Computed values

zinc-blende CdTe [F-43m], vacancy-indium pair (V_{Te}–In_{Cd}), charge +1, atom: Te with 3 Cd at 2.81 to 2.84 Å and 1 In at 3.11 Å, 3.1 Å from the defect by r2SCAN => ground-state partial charge on tellurium from Bader analysis -0.62 e, change in Te Bader charge relative to the perfect crystal -0.02 e
Mo [Im-3m], (100) cleavage through a layer of substitutional Te on Mo sites, 2.52 Te per nm² or 1 per 4 primitive cells of the plane, neutral cell, cut between atomic planes 1.58 Å apart, with Te in the crystal before cleaving by r2SCAN (remark: r2SCAN probably overstates the clean faces' magnetism) => partial charge on tellurium from Bader analysis -0.63 e, closest Te-Mo contact 2.788 Å, sheet-normal dilatation 0.08 Å